Within r²SCAN, Ni7InGe2 (I4/mmm, tetragonal) is found to have a Drude plasma frequency of 3.65 eV, a root-mean-square Fermi velocity of 4.00 ×10⁵ m/s, a ρλ of 16.1 ×10⁻¹⁶ Ω m², a lowest plasma frequency ω_p of 3.43 eV, an ω_p,max of 4.05 eV and an electrical resistivity times electron mean free path (ρ·λ) for transport along the best axis of 12.7 ×10⁻¹⁶ Ω m².
Within HSE06, OsC3O3Cl2 (C2/m) is found to have a calculated bandgap of 4.03 eV.
iron platinum (C2/m, monoclinic) was studied in r²SCAN, where its stiffness coefficient c11 equals 343 GPa, its stiffness coefficient c12 equals 114 GPa, its stiffness coefficient c13 equals 154 GPa, its stiffness coefficient c22 equals 364 GPa, its stiffness coefficient c23 equals 149 GPa and its stiffness coefficient c33 equals 320 GPa.
Within r²SCAN, PdSnSe2 (Pmn21) is found to have a palladium 4d occupation number per atom of 9.0, a DOS-weighted average of E − E_F over occupied Pd 4d states of -3.53 eV, a tin 5s occupation number per atom of 1.6, a DOS-weighted average of E − E_F over occupied Sn 5s states of -7.06 eV, a tin 5p occupation number per atom of 2.1 and a selenium 4p occupation number per atom of 4.4.
Within r²SCAN, CaBe2Ge2-type PrNi2As2 is found to have a resistivity × MFP, worst axis of 32.7 ×10⁻¹⁶ Ω m².
Within r2SCAN+rVV10, chalcopyrite MgSnSb2 is found to have a stiffness coefficient c11 of 57.7 GPa, a stiffness coefficient c12 of 34.0 GPa, a stiffness coefficient c13 of 34.6 GPa, a stiffness coefficient c33 of 57.1 GPa, a stiffness coefficient c44 of 25.0 GPa and a stiffness coefficient c66 of 23.1 GPa.
Cs2BeTe2 (Ibam) was studied in r2SCAN+rVV10 shifted to the HSE06 gap, where its index of refraction along a at a wavelength of 589 nm equals 2.22, its refractive index at 589 nm for light polarized along b equals 2.24 and its refractive index along the c axis at 589 nm equals 2.34.
LaNi2Ga2 (Fddd) was studied in r²SCAN, where its interband ε_2 at 3 eV equals 10 and its interband ε_2 at 5 eV equals 8.1.
Within r²SCAN, La2RuSi (Amm2) is found to have a compression modulus of 60 GPa.
Within r²SCAN, GdZnPO (R-3m, rhombohedral) is found to have an average Bader volume of Gd of 15.6 Å3, an average Bader volume of Zn of 13.1 Å3, an average Bader volume of P of 24.2 Å3 and an average Bader volume of O of 14.4 Å3.
MgAg3Ga7 (P3m1, trigonal) was studied in r²SCAN, where its nearest-neighbour Ag–Ga distance equals 2.71 Å, its Ga–Ga nearest-neighbor distance equals 2.74 Å and its nearest-neighbour Mg–Ag distance equals 2.84 Å.
KLi2VO4 (I-42m, tetragonal) was studied in r²SCAN, where its m_n* parallel to the (001) plane equals 6.3 m₀ and its conduction-band effective mass along c equals 3.8 m₀.
Cu2Ti3V(PO4)6 (P1, triclinic) was studied in r2SCAN+U, where its Cu 3d contribution to N(E_F) in states per eV per Cu atom equals 2.95, its Ti 3d contribution to N(E_F) in states per eV per Ti atom equals 0.032, its V 3d contribution to N(E_F) in states per eV per V atom equals 0.47, its P 3p contribution to N(E_F) in states per eV per P atom equals 0.011 and its O 2p contribution to N(E_F) in states per eV per O atom equals 0.054.
Cs2RbVF6 (R-3m, rhombohedral) was studied in r2SCAN+U, where its average Bader volume of Cs equals 35.4 Å3, its average Bader volume of Rb equals 23.3 Å3, its average Bader volume of V equals 7.7 Å3 and its average Bader volume of F equals 15.8 Å3.
Within r2SCAN+U, Ba3CrPu2O9 (P3m1, trigonal) is found to have a V_zz(Cr) of 0.083 ×10²¹ V/m², an EFG asymmetry (Cr) of 0.00, a Cr quadrupolar coupling constant C_Q (absolute value) of 0.302 MHz and a highest pure quadrupole resonance frequency of chromium of 0.151 MHz.
Within r²SCAN, Sc3Au2Al7 (R-3m) is found to have an Al–Al nearest-neighbor distance of 2.62 Å, a nearest-neighbour Au–Al distance of 2.64 Å, a nearest-neighbour Sc–Al distance of 3.08 Å and a nearest-neighbour Sc–Au distance of 3.10 Å.